Computed values

rev-vdW-DF2 gives B(ads) on the Rh (111) facet (boron in the energetically favored site, area density 1.8 nm⁻²) (remark: this method missed its lab check on pure metals) an adsorption energy (B taken from gaseous BH3 minus 3/2 H2, negative if exothermic) of -1.31 eV.
r2SCAN meta-GGA gives a Ga atom (neighbours O at 1.83, 1.85, 1.89 and 1.90 Å; nearest metal Ga at 2.66 Å; 2.74 Å from the defect) at an O vacancy (charge +2; the missing O was bonded to 1 In, 2 Ga and 1 Zn; nearest metals In at 2.4 Å, Ga at 2.5 Å, Zn at 2.5 Å, Ga at 2.7 Å and Ga at 3.3 Å) in a-InGaZnO4 at a low density of 5.53 g/cm³ (remark: not checked against measurements; a learned potential made the glass; without the cell's charged background, about 0.2 eV higher per unit of positive charge; with the core hole its sign may differ) an initial-state Ga 1s binding-energy shift (relative to its element's mean in the defect-free film) of 0.41 eV and an initial-state Ga 1s binding-energy shift (relative to the same atom without the defect) of 0.52 eV.
r2SCAN-D4//ωB97X-D3(BJ) gives the gas-phase dissociation HfBr(NMe2)2 → Hf(NMe2)2 + Br (remark: not checked against measurements) a bond dissociation energy at 0 K of 4.95 eV.
a collision-limit estimate on ωB97M(2)//PBE0-D3(BJ) with Lindemann falloff predicts that the gas-phase reaction ZrCl3 → ZrCl2 + Cl (remark: not checked against measurements; a ground state's spin is unsure) has a log10 of an upper bound on the rate constant in s⁻¹ (300 °C, in 100 Pa of N2) of -32.2.
one-shot HSE06 on r2SCAN+rVV10 orbitals and geometries gives the 4-cation-layer free-standing (0001) slab of hexagonal wurtzite AlN (P63mc) (2×2 supercell, 3 OH⁻ adsorbed on the positive surface and as many H⁺ on the negative surface per 33 Å² cell) (remark: not checked against measurements) a surface energy (mean of both faces, relative to the crystal and free H2O at 0 K) of -0.06 J/m² and an energy relative to the bulk wurtzite (P63mc) phase and free H2O at 0 K of -14.9 meV per cation.
PBEsol on rescaled r2SCAN geometries gives a freestanding 1.17 nm thick membrane with (001) surface orientation, made of TaAs (space group I41md, no. 109) (asymmetric slab of 8 atomic layers, Ta-terminated top surface) (remark: not checked against measurements) an excess energy over the bulk crystal (0 K) of 0.438 eV/atom and an excess energy per nominal surface area (0 K) of 2.39 J/m².
HSE06 hybrid DFT predicts that Si-site Pd (Pd_Si) in zinc-blende Si0.5Ge0.5 (space group F-43m, no. 216) (ordered-alloy cell, N↑ − N↓ equivalent to 1 μB with defect charge +1 and 0 μB with defect charge 0) (remark: the same atoms are lower as another defect; the spin is unsure; from an extrapolated curve; such barriers missed their lab check, and real ones can be far lower) has a classical capture barrier from the configuration-coordinate curves (hole capture at charge 0) of 0.02 eV.
transition-state theory on optB88-vdW//r2SCAN+rVV10 gives butanethiol adsorbed on amorphous SiO2 with 4.1 F per nm² (1.45 nm² cell) (remark: not checked against measurements; one patch of a glass that a learned potential made; the slab has a lower form) a Arrhenius activation energy of molecular desorption (250 °C) of 0.74 eV, a log10 of the rate constant of molecular desorption in s⁻¹ (150 °C) of 8.2, a log10 of the rate constant of molecular desorption in s⁻¹ (250 °C) of 9.9, a log10 of the rate constant of molecular desorption in s⁻¹ (350 °C) of 11.0 and a log10 of the rate constant of molecular desorption in s⁻¹ (450 °C) of 11.8.